First-principles data

According to HSE06, Ba₂Pt intermetallic [R3̄m, No. 166] (nonmagnetic calculation) has a calculated energy band gap of 0.0 eV.
At the HSE06 level, Br1 Ir1 Se1 [Pmn2₁, No. 31] shows a calculated energy band gap of 0.9 eV.
At the r2SCAN level, lithium neodymium sulfide (LiNdS₂) [R3̄m, No. 166] (remark: 4f levels left out) shows a calculated energy band gap of 2.1 eV.
According to r2SCAN, RbMn2SbS [I4mm] has a calculated energy band gap of 0.6 eV.
At the r²SCANh level, lithium copper gallium oxide (LiCuGa₂O₄) [Pc, No. 7] shows a calculated energy band gap of 1.1 eV.
At the GW (G0W0 from r²SCAN) level, barium gallium tin selenide (BaGa₂SnSe₆) [P1, No. 1] shows a calculated energy band gap of 2.9 eV. Experimentally, BaGa2SnSe6 (trigonal, R3) has a band gap of 1.95 eV.
At the r2SCAN level, Cl1 Cr1 Cs1 O3 [Pnma, No. 62] shows a calculated energy band gap of 3.1 eV.
According to an optimally tuned hybrid with spin-orbit coupling, As1 Ga4 P4 Tl1 [I4̄, No. 82] has a calculated energy band gap of 1.8 eV.